DFT results

## GaY3Se6 (space group Cmc21)
DFT-r2SCAN results
conduction-band effective mass: 0.70 m_0

## BiLaCs2Se4 (space group P2/m)
TM results
conduction-band effective mass: 0.34 m_0

## AlAuS2 (space group R-3m)
WC results
conduction-band effective mass: 0.30 m_0

## K2TeBr4I2 (space group C2/m)
r2SCAN+SOC results
remark: doubtful
conduction-band effective mass: 0.81 m_0

## PdNaKSe2 (space group Cmc21)
DFT-PBEsol results
conduction-band effective mass: 0.56 m_0

## Pb2CdS3 (space group Immm)
DFT-PBEsol results
remark: doubtful
conduction-band effective mass: 0.19 m_0

## AlIn3ScN5 (space group Imm2)
DFT-PBEsol results
conduction-band effective mass: 0.12 m_0

## V4Ga3InO16 (space group C2)
DFT-r2SCAN results
conduction-band effective mass: 1.98 m_0

## KCsS (space group P4/nmm)
DFT-r2SCAN results
conduction-band effective mass: 0.32 m_0

## Bi2Se2ICl (space group Pmn21)
DFT-PBEsol results
conduction-band effective mass: 0.29 m_0

## BiHgBaRb (space group F-43m)
HSE03 results
conduction-band effective mass: 0.18 m_0

## BiAgF4 (space group P4/mmm)
vdW-DF3-opt2 results
conduction-band effective mass: 0.50 m_0

## In2CuAgTe4 (space group I-42m)
DFT-r2SCAN results
remark: doubtful: the gap is so narrow that the bands may be inverted
conduction-band effective mass: 0.03 m_0

## Hg2BeTe3 (space group Cmc21)
DFT-PBEsol results
conduction-band effective mass: 0.05 m_0

## In3Ga3STe5 (space group Cm)
rVV10 results
conduction-band effective mass: 0.16 m_0

## CsTl2NbTe2Se2 (space group Fmm2)
DFT-r2SCAN results
remark: doubtful
conduction-band effective mass: 0.60 m_0